Computed values

When a surface Ru atom (bonded to O and 9 Ru, and to W of the adsorbate; 1.2 Å below the adsorbate-free surface's top heavy atom) beside reacted WOCl4 (split into Cl3OW (on O and Ru) and Cl (on Ru)) on (0001) face of ruthenium with 25% of its hcp hollows filled by oxygen in a 2×2 superstructure (adsorption density 0.99 nm⁻²) is calculated with r2SCAN ΔSCF on r2SCAN+rVV10 geometries (remark: its lab check passed, but had no case like this; other products may be lower), the Ru 3d5/2 core-electron binding energy (CEBE) from E_F on a scale anchored to one measured line is 280.11 eV, the Ru 3d5/2 BE shift from the substrate signal is 0.11 eV, the Ru 3d5/2 core-level shift excluding final-state screening, relative to the same line of the substrate is 0.04 eV and the Ru 3d5/2 final-state shift vs. the substrate line is 0.07 eV.
We ran r2SCAN ΔSCF on the metal atom (of those within 4 Å) whose 1s level changes most at interstitial H (charge +1) in amorphous In-Ga-Zn oxide (In:Ga:Zn = 2:2:1) (remark: not checked against measurements; a learned potential made the glass; without the cell's charged background, about 0.2 eV higher per unit of positive charge; some sites include a lasting rearrangement of the glass) and found that its highest zinc 2p binding-energy shift among the 10 sites occupied by zinc, with that element's mean in the defect-free film taken as zero is 0.68 eV.
We ran RPBE//r2SCAN+rVV10 on the etch step *MoOF + *F → MoOF2(g) (the Mo is an adatom, and takes F from the terrace) on Mo(110) with its terrace covered by 3.6 F per nm² (periodic surface cell, 1.12 nm² in area) (remark: not checked against measurements; a higher saddle may lie on the way; a lower path may exist; the open-shell product is less sure) and found that its overall barrier height with desorption, max(E_j − E_i) for state j after state i is 3.40 eV.
When antipolar orthorhombic (Pbca) Hf0.5Zr0.5O2 with Ti on 6.25% of the cation sites (clamped to the polar phase's (111) plane at -3% biaxial strain, in its own lowest orientation, one quasi-random Hf15Zr15Ti2O64 cell) is calculated with r2SCAN+rVV10, the effective coordination number of O is 3.4 and the mean bond length around O is 2.108 Å.
When the reaction Si-CH3 + HCl → Si-Cl + CH4 of one molecule with one Si-CH3 bond in porous organosilica glass (SiCOH) with Me/Si = 2/3 (simulation cell: Si27C18O45H54) (scissile bond of 1.84 Å chosen to give a low-energy product, attacked Si center bearing 3 O and 1 C, departing C bearing 3 H and 1 Si, angled 110°, 111° and 111° from that bond) is calculated with r2SCAN on r2SCAN+rVV10 geometries (remark: barely checked against measurements; the glass is a bond-switching model; probably about 0.2 eV too low, to judge by coupled cluster on molecules), the barrier height ΔE‡ relative to the infinitely separated molecule and glass is 1.77 eV and the activation energy relative to the molecule's lowest-energy state next to the bond is 2.02 eV.
When gaseous GeMe3(acac) (name: (acetylacetonato)trimethylgermane) is calculated with ωB97X-D3(BJ), the minimum Ge–C distance between central atom and ligand is 1.936 Å, the max. central atom-ligand distance d(Ge-C) is 1.952 Å, the minimum Ge–O distance between central atom and ligand is 1.847 Å, the max. central atom-ligand distance d(Ge-O) is 2.733 Å, the C-Ge-C bond angle (min.) is 109 ° and the θ_max(C–Ge–C) is 119 °.
When one platinum atom on an unsupported InSe monolayer with one selenium vacancy on the upper side (adsorption geometry, approach from the underside) is calculated with r2SCAN+rVV10, the atoms-in-molecules (AIM) charge on Pt is -0.45 e, the Pt magnetic moment (Hirshfeld) is 0.00 Bohr magnetons, the total magnetization is 0 Bohr magnetons, the shortest Pt–Se interatomic distance is 2.41 Å and the shortest Pt–In interatomic distance is 2.54 Å.
When CaAuBi (F-43m) (r2SCAN structure) is calculated with PBEsol + Boltzmann transport with a constant relaxation time (remark: the same calculation in r2SCAN missed its lab check on Hall coefficients for a constant mean free path; without dispersion, so weakly bound layers or chains may lie too far apart), the low-field Hall coefficient R_0 at T = 295 K is -38.1 ×10⁻¹⁰ m³/C.
When the reaction SiH3CH3(g) → SiH2CH3* + H* (dissociative adsorption) at the two atoms of one dimer (bare Si and bare Si) on otherwise Cl-passivated Si(001)-2×1 surface (slab model with a 2.36 nm² lateral cell) is calculated with HSE06-D3(BJ)//r2SCAN+rVV10 (remark: r2SCAN+rVV10 missed its lab check on barriers), the activation energy with respect to the adsorbed reactant is 0.31 eV, the saddle-point energy relative to the separated reactants is -0.60 eV and the E_a,rev is 2.02 eV.
We ran DD-PBE0 on an interstitial H2O (molecular or as 2 OH) in a-In-Ga-Zn-O with In:Ga:Zn = 2:3:1 (at a site beside a void where it rests at charge 0 as two hydroxyls, with O bonded to Ga at 1.85 Å, Ga at 2.09 Å, and O bonded to Ga at 1.91 Å, Zn at 2.09 Å, Fermi level at the conduction band minimum, against water vapour) (remark: a learned potential made the glass; not checked against measurements, and a related check on crystals missed; without dispersion; one site in one model) and found that its E_f (q = 0) is -0.60 eV.
When O-deficient, Sr-doped monoclinic Hf0.5Zr0.5O2 (P21/c), 3.12% of cation sites holding Sr and 1.56% of O sites empty for charge neutrality (on a (001) polar-phase template at 0% epitaxial strain, in its own energetically favored orientation, one Zr16Hf15SrO63 quasirandom configuration) is calculated with r2SCAN+rVV10, the effective coordination number of O is 3.4 and the mean bond length around O is 2.133 Å.
When a tin vacancy in cassiterite (tin dioxide) (charge -3, spin 1/2, about C1 symmetry, nucleus: Sn with 6 O at 2.06 to 2.07 Å, 3.56 Å from the atom with the most spin) is calculated with DD-PBE0 on HSE06 geometries (remark: the isotropic part lacks core polarization), the isotropic ¹¹⁹Sn hyperfine coupling constant A_iso is 23.4 MHz and the axial component b of the tin-119 hyperfine tensor (A∥ = A_iso + 2b) is -0.88 MHz.
We ran r2SCAN on an O atom (bonded to 4 In; 2.73 Å from the defect) at an O vacancy holding one H (charge -1; as H on metal; the missing O was bonded to 3 In and 1 Zn; nearest metals Zn at 1.8 Å, In at 2.2 Å, In at 2.7 Å, In at 2.8 Å and In at 3.4 Å) in amorphous In-Ga-Zn oxide (In:Ga:Zn = 2:1:1) (remark: not checked against measurements; a learned potential made the glass; it may ionize in a larger cell; metals trap two of the electrons, and in HSE06 such forms are almost never as stable as charge +1; without the cell's charged background, about 0.2 eV higher per unit of positive charge; with the core hole its sign may differ) and found that its O 1s binding energy shift in the initial-state approximation, relative to the O mean in the pristine film is 0.35 eV and its initial-state O 1s core-level binding energy shift relative to the same atom in the defect-free structure is 0.02 eV.
We ran LAK on r2SCAN geometries on an In atom (bonded to 6 O at 2.07 to 2.31 Å) in amorphous InGaZnO4 cooled from the melt at 3 K/ps (undefected host, quenched structure no. 2) (remark: such values missed their lab check, which had only other elements; a learned potential made the glass) and found that its ¹¹⁵In quadrupolar coupling constant C_Q is -230 MHz.
We ran scalar-relativistic PBE0 on an isolated pair of neutral Cu and Ba atoms (lowest electronic state found, head-on collision, by centre-of-mass energy) (remark: not checked against measurements) and found that its apsis of the collision at 1000 eV is 0.642 Å and its apsis of the collision at 3000 eV is 0.4591 Å.
We ran optB88-vdW//rev-vdW-DF2 on the reaction Co(EtCp)2* + H* → Co(EtCp)* + EtCpH* on Si-terminated CoSi2(111) (EtCpH: 1-ethylcyclopentadiene) (remark: this method puts whole depositions too far uphill) and found that its reaction energy for separately adsorbed reactants and products is -1.16 eV.
We ran HSE06 on r2SCAN geometries on an O atom (bonded to 1 In and 3 Zn; 3.97 Å from the defect) at an O vacancy (charge 0; the missing O was bonded to 4 In; nearest metals In at 1.7 Å, In at 1.8 Å, In at 2.5 Å, Zn at 2.9 Å and In at 2.9 Å) in a-In-Zn-O (cation ratio In:Zn = 1:2) (remark: such values missed their lab check; a learned potential made the glass; includes a lasting rearrangement of the glass) and found that its ¹⁷O NMR quadrupolar coupling parameter C_Q is -2.86 MHz.
When free-standing pristine graphene, at 4% biaxial tension is calculated with r2SCAN+rVV10, the work function is 4.60 eV.
When HfO2 in the polar orthorhombic Pca2_1 structure with Y replacing 6.25% and Ti replacing 3.12% of the cations, charge-balanced by vacancies on 1.56% of the O sites (σ = 0, Hf29Y2TiO63 SQS (one configuration), monodomain, direction 1 = longest axis, direction 3 = +P defined from the fluorite structure) is calculated with LDA (remark: not checked against measurements), the piezoelectric coefficient e33 is -1.25 C/m², the piezoelectric coefficient e31 is -1.04 C/m², the piezoelectric coefficient e32 is -1.20 C/m², the piezoelectric coefficient e15 is -0.07 C/m² and the piezoelectric coefficient e24 is 0.75 C/m².
When the gas-phase dissociative electron attachment e⁻ + CrO2HEt → CrO2H + C2H5⁻ is calculated with r2SCAN-D4//ωB97X-D3(BJ) (remark: not checked against measurements; the double hybrid and the other functionals disagree), the thermodynamic energy threshold E_thr at 0 K is 2.91 eV.
We ran r2SCAN+rVV10 on O-deficient, Ba-doped monoclinic HfO2 (P21/c), 3.12% of cation sites holding Ba and 1.56% of O sites empty for charge neutrality (on a (001) polar-phase template at -2% epitaxial strain, in its own energetically favored orientation, one Hf31BaO63 quasirandom configuration) and found that its crystallographic density is 10.353 g/cm3 and its effective polar-mode frequency is 356 1/cm.
When the nitrogen-nitrogen pair (N_O–N_O) in monoclinic hafnium oxide (charge -1, spin 1/2, on the O site with 4 Hf at a mean 2.20 Å and the O site with 4 Hf at a mean 2.20 Å, about Ci symmetry, nucleus: O with 4 Hf at 2.14 to 2.26 Å, 2.78 Å from the atom with the most spin, mean of 2 alike) is calculated with HSE06 (remark: this charge is never the stable one), the smallest-magnitude principal value of the ¹⁷O hyperfine tensor is -1.59 MHz, the ¹⁷O principal hyperfine coupling constant (middle by magnitude) is -1.65 MHz, the ¹⁷O A-tensor eigenvalue of largest magnitude is -9.70 MHz and the core-polarisation term of the isotropic ¹⁷O HFCC is 2.03 MHz.
We ran harmonic transition-state theory on r2SCAN+rVV10//rev-vdW-DF2 on Si3H8_ad → SiH3SiH2SiH2_ad + H_ad on PtSi (011) (Si-terminated, axes b < a < c) (remark: the same calculation in rev-vdW-DF2 missed its lab check on barriers) and found that its log₁₀ of the forward rate constant k_f (s⁻¹) at 200 °C is 10.3, its log₁₀ of the forward rate constant k_f (s⁻¹) at 300 °C is 10.5, its log₁₀ of the forward rate constant k_f (s⁻¹) at 400 °C is 10.7, its base-10 logarithm of the per-site reverse rate constant in s⁻¹ at 300 °C and unit coverages is -3.3 and its base-10 logarithm of the reactive sticking coefficient at 300 °C is -1.7.
When Rh(211) with adsorbed cyclo-C(CH2)CHCHCHCH is calculated with rev-vdW-DF2, the ΔZPE_ads is 0 eV, the net QTAIM charge on the adsorbate is -0.21 e, the ΔWF on adsorption, 1.07 nm² per adsorbate is -0.71 eV and the highest harmonic wavenumber of the adsorbate is 3118 1/cm.
When the reaction O-SiMe3* + OH → O-SiMe2(OH)* + Me (ligand's substitution by a radical; following O-H* + SiMe3(NMe2) → O-SiMe3* + HNMe2; the grafted Si is bonded to one O of the surface) on alpha-cristobalite SiO2 (101) surface, single silanol coverage 4.9 /nm² (slab model with a 1.63 nm² lateral cell) is calculated with HSE06-D3(BJ)//r2SCAN+rVV10 (remark: not checked against measurements; a barrierless path may exist; other bonds change too), the ΔE‡ (from an intermediate) is 1.41 eV, the saddle-point energy relative to the separated reactants is 0.14 eV and the reverse barrier from an intermediate is 2.03 eV.
When an adsorbed calcium atom on the Ca-terminated surface of (001)-oriented I4/mmm Al4Ca (most stable bulk-truncated termination) is calculated with RPBE (remark: the same calculation in r2SCAN missed its lab check on pure metals' adatoms; uses lower magnetic states in which it wasn't relaxed; this ideal face wouldn't be stable in equilibrium), the migration barrier is 0.27 eV and the diffusion activation energy including the defect formation energy, for the stoichiometric crystal at 300 °C is 2.77 eV.
When polar orthorhombic (Pca21) HfO2 with Sc on 3.12% of the cation sites and F on 1.56% of the anion sites (stress-free, one quasi-random Hf31ScO63F cell) is calculated with r2SCAN+rVV10, the volume per cation is 33.11 Å³ and the mean polar shift of the anions from ideal fluorite positions is 0.286 Å.
When carbon on the oxygen site in beta-gallium oxide (charge +4, at a 4-fold site of Ga and a 3-fold site of O, C1 symmetry, local vibrational mode: the 2nd highest of 3 found about its light atoms) is calculated with PBEsol at r2SCAN's lattice (remark: its lab check passed, but had no case like this; further local modes may be missing), the vibrational wavenumber in the harmonic approximation using a cell with 80 sites and a single k point is 1464 1/cm.
We ran PBEsol on a single In adatom on monolayer MoS2 (unreacted with the surface) (remark: the same calculation in r2SCAN+rVV10 missed its lab check) and found that its binding energy relative to the free atom (positive = bound) is 1.30 eV.
We ran r2SCAN+rVV10 on the reaction Si-O + H2O → Si-OH + H-O of one molecule with one Si-O bond in La2Si2O7 glass (one representative site: d(Si–O) = 1.64 Å, attacked Si neighbors 4 O, leaving O neighbors 1 Si + 2 La, ∠Si–O–X = 95°, 118° from this bond) (remark: this method missed its lab check on reaction energies; a learned potential made the glass; other bonds change too; the search is unsure in glasses with a metal) and found that its reaction Gibbs energy at 25 °C and 1 bar partial pressure of each gas is 0.54 eV, its reaction Gibbs energy at 400 °C and 1 bar partial pressure of each gas is 1.16 eV and its reaction Gibbs energy at 900 °C and 1 bar partial pressure of each gas is 1.95 eV.
When Dy-doped wurtzite AlN with Dy on 33.3% of cation sites (0 GPa, Al32Dy16N48 quasirandom supercell, single configuration, one polar domain) is calculated with r2SCAN+rVV10 (remark: not checked against measurements), the piezoelectric coefficient e33 is 1.96 C/m², the piezoelectric coefficient e31 is -0.77 C/m², the piezoelectric coefficient e15 is -0.41 C/m² and the substrate-clamped piezoelectric coefficient (e31,f) is -1.79 C/m².
When Zr5Sn3B (zirconium tin boride) (P63/mcm, #193) (at the r2SCAN equilibrium geometry) is calculated with PBEsol, the v_F (Fermi-surface average) is 3.23 ×10⁵ m/s.